r2SCAN meta-GGA run on MnHfBr6 (R-3) finished: mean electron mass = 1.55 electron masses